Simulation summary

According to r2SCAN, a Ga atom (bonded to 5 O; 3.99 Å from the defect) at interstitial H (charge +1; as a hydroxyl; nearest metals Ga at 2.4 Å, In at 2.6 Å, Zn at 3.2 Å, Zn at 3.4 Å and Ga at 3.8 Å) in a-InGaZnO4 at a low density of 5.24 g/cm³ (remark: such values missed their lab check; a learned potential made the glass; the structure isn't a minimum in HSE06) has a ⁷¹Ga QCC (C_Q) of -26.9 MHz and an EFG asymmetry parameter η of 0.31.

At the LAK on r2SCAN geometries level, a Ga atom (bonded to 4 O at 1.82 to 1.86 Å) (the higher in coupling of 2 such) in amorphous mixed oxide of indium, gallium and zinc in the atomic proportions 1:3:2 (sample 4, generated by quenching, no defect introduced) (remark: such values missed their lab check; a learned potential made the glass) shows a ⁷¹Ga QCC (C_Q) of 13.4 MHz.

According to LAK on r2SCAN geometries, a Ga atom (bonded to 4 O at 1.80 to 1.91 Å) in amorphous mixed oxide of indium, gallium and zinc in the atomic proportions 4:1:1 (sample 1, generated by quenching, no defect introduced) (remark: such values missed their lab check; a learned potential made the glass) has a ⁷¹Ga QCC (C_Q) of 24.4 MHz.

At the HSE06 on r2SCAN geometries level, a Ga atom (bonded to 5 O; 3.49 Å from the defect) at an O vacancy (charge 0; the missing O was bonded to 1 In and 2 Ga; nearest metals In at 1.4 Å, Ga at 2.0 Å, Ga at 2.5 Å, Zn at 3.5 Å and Ga at 3.5 Å) in amorphous mixed oxide of indium, gallium and zinc in the atomic proportions 2:3:1 (remark: such values missed their lab check; a learned potential made the glass) shows a ⁷¹Ga QCC (C_Q) of -21.5 MHz.

According to LAK on r2SCAN geometries, a Ga atom (bonded to 5 O; 3.72 Å from the defect) at an O vacancy (charge +2; the missing O was bonded to 1 In and 3 Zn; nearest metals Zn at 2.0 Å, Zn at 2.3 Å, In at 2.4 Å, Zn at 2.6 Å and Zn at 3.3 Å) in amorphous mixed oxide of indium, gallium and zinc in the atomic proportions 1:1:4 (remark: such values missed their lab check; a learned potential made the glass) has a ⁷¹Ga QCC (C_Q) of -13.0 MHz.

According to LAK on r2SCAN geometries, a Ga atom (bonded to 4 O; 3.28 Å from the defect) at an O vacancy holding one H (charge +1; as H on metal; the missing O was bonded to 3 In and 1 Zn; nearest metals Zn at 1.8 Å, In at 2.2 Å, In at 2.4 Å, In at 2.6 Å and In at 3.2 Å) in amorphous mixed oxide of indium, gallium and zinc in the atomic proportions 2:1:2 (remark: such values missed their lab check; a learned potential made the glass; the sign means little, as η is near 1) has a ⁷¹Ga QCC (C_Q) of 16.6 MHz.

At the r2SCAN level, a Ga atom (bonded to 4 O at 1.79 to 1.94 Å) in amorphous mixed oxide of indium, gallium and zinc in the atomic proportions 1:1:2 (sample 6, generated by quenching, no defect introduced) (remark: such values missed their lab check; a learned potential made the glass; the sign means little, as η is near 1) shows a ⁷¹Ga QCC (C_Q) of 14.0 MHz and an EFG asymmetry parameter η of 0.99.

According to r2SCAN, a Ga atom (bonded to 4 O; 3.34 Å from the defect) at an O vacancy (charge +2; the missing O was bonded to 1 In and 2 Ga; nearest metals Ga at 2.4 Å, In at 2.5 Å, Ga at 2.9 Å, Ga at 2.9 Å and Ga at 3.3 Å) in amorphous In-Ga-Zn oxide (In:Ga:Zn = 1:4:1) (remark: such values missed their lab check; a learned potential made the glass; the sign means little, as η is near 1) has a ⁷¹Ga QCC (C_Q) of -18.1 MHz and an EFG asymmetry parameter η of 0.98.

At the r2SCAN with semicore states level, a Ga atom (bonded to 6 O at 1.85 to 2.10 Å) in amorphous ternary oxide containing indium and gallium in a mole ratio of 1 to 5 (sample 1, generated by quenching, no defect introduced) (remark: such values missed their lab check; a learned potential made the glass) shows a ⁷¹Ga QCC (C_Q) of -20.2 MHz.

At the r2SCAN level, a Ga atom (bonded to 4 O; to 5 O without the defect; 1.93 Å from the defect) at an O vacancy (charge 0; the missing O was bonded to 3 Ga; nearest metals Ga at 1.3 Å, Ga at 1.8 Å, Ga at 1.9 Å, Ga at 3.2 Å and Ga at 3.4 Å) in amorphous Ga2O3 (remark: such values missed their lab check; a learned potential made the glass; includes a lasting rearrangement of the glass) shows a ⁷¹Ga QCC (C_Q) of 40.2 MHz and an EFG asymmetry parameter η of 0.29.

According to r2SCAN, a Ga atom (bonded to 5 O; 3.88 Å from the defect) at interstitial H (charge +1; as a hydroxyl; nearest metals Zn at 2.3 Å, Ga at 2.5 Å, In at 2.7 Å, Zn at 2.8 Å and Ga at 3.0 Å) in amorphous mixed oxide of indium, gallium and zinc in the atomic proportions 1:2:1 (remark: such values missed their lab check; a learned potential made the glass; includes a lasting rearrangement of the glass) has a ⁷¹Ga QCC (C_Q) of 10.7 MHz and an EFG asymmetry parameter η of 0.54.

According to LAK on r2SCAN geometries, a Ga atom (bonded to 4 O; to 5 O without the defect; 2.51 Å from the defect) at an O vacancy (charge +2; the missing O was bonded to 2 In, 1 Ga and 1 Zn; nearest metals Zn at 2.1 Å, In at 2.4 Å, Ga at 2.5 Å, In at 2.7 Å and Zn at 3.3 Å) in amorphous mixed oxide of indium, gallium and zinc in the atomic proportions 3:1:1 (remark: such values missed their lab check; a learned potential made the glass; includes a lasting rearrangement of the glass) has a ⁷¹Ga QCC (C_Q) of 16.3 MHz.

According to HSE06 on r2SCAN geometries, a Ga atom (neighbours O at 1.81, 1.85 and 1.86 Å; H at 1.64 Å; nearest metal In at 3.07 Å; 1.63 Å from the defect) at an O vacancy holding one H (charge -1; as H on metal; the missing O was bonded to 3 In and 1 Ga; nearest metals Ga at 1.6 Å, In at 2.3 Å, In at 2.6 Å, In at 3.0 Å and In at 3.6 Å) in amorphous ternary oxide containing indium and gallium in a mole ratio of 3 to 1 (remark: such values missed their lab check; a learned potential made the glass; it may ionize in a larger cell; metals trap two of the electrons, and in HSE06 such forms are almost never as stable as charge +1) has a ⁷¹Ga QCC (C_Q) of -11.2 MHz and an EFG asymmetry parameter η of 0.64.

According to LAK on r2SCAN geometries, a Ga atom (bonded to 5 O at 1.86 to 2.05 Å) in amorphous ternary oxide containing indium and gallium in a mole ratio of 1 to 1 (sample 3, generated by quenching, no defect introduced) (remark: such values missed their lab check; a learned potential made the glass) has a ⁷¹Ga QCC (C_Q) of -18.4 MHz.

According to HSE06 on r2SCAN geometries, a Ga atom (bonded to 4 O; 2.19 Å from the defect) at interstitial H (charge -1; as a hydroxyl; nearest metals Ga at 2.2 Å, Zn at 2.2 Å, Ga at 2.5 Å, Zn at 2.6 Å and In at 3.1 Å) in amorphous In-Ga-Zn oxide (In:Ga:Zn = 4:2:3) (remark: such values missed their lab check; a learned potential made the glass; metals trap two of the electrons, and in HSE06 such forms are almost never as stable as charge +1; includes a lasting rearrangement of the glass) has a ⁷¹Ga QCC (C_Q) of 13.0 MHz.